Calculated properties

According to r2SCAN+rVV10, CrInS3 (Cmc21) has a mean-field ordering temperature of 175 K.
At the r²SCAN level, BaGe3Ir (I4mm) shows an electric field gradient (EFG) V_zz at iridium nuclei of -1.21 ×10²¹ V/m² and a η_Q(Ir) of 0.00.